Calculated properties

cubic Cu (Fm-3m), substitutional Mo on the Cu site at the 1/2⟨110⟩ edge dislocation, Burgers vector b = 1/2⟨110⟩, ξ = ⟨112⟩, glide on (111), linear defect density of 1 per 8.7 Å | PBEsol | distance from Mo to its nearest atom (in the bulk): 2.56 Å | Löwdin charge of Mo (in the bulk): -0.52 e
isolated neutral Al–Ba diatomic system, lowest state found, head-on (180° c.m. scattering), c.m. energies | scalar-relativistic CCSD(T) (remark: not checked against measurements) | distance of closest approach (at 1 eV): 2.410 Å | distance of closest approach (at 3 eV): 2.136 Å | distance of closest approach (at 10 eV): 1.775 Å | distance of closest approach (at 30 eV): 1.458 Å | distance of closest approach (at 100 eV): 1.103 Å | distance of closest approach (at 300 eV): 0.804 Å
a-SiO2 with a surface Si-CH3 concentration of 4.1 × 10¹⁴ cm⁻², etch step (*O)3Si(CH3) + HF(g) + NH3(g) → (*O)3SiF + CH4(g) + NH3(g) (HF replacing CH3, with NH3 as the proton's relay), reaction site: Si, initial bonds to O: 1.61, 1.64 and 1.66 Å, to C: 1.84 Å, bond broken: 1.84 Å, cell area: 1.45 nm² | r2SCAN+rVV10 (remark: may include the release of crowding strain; one patch of a glass that a learned potential made; one site of one small amorphous model) | zero-point correction to the reaction energy (from the separated reactants to the separated products): 0.04 eV
HF on unpassivated GaAs(110), 0.74 intact molecules per nm² | r2SCAN+rVV10 (remark: this method missed its lab check) | adsorption energy (negative if bound): -0.57 eV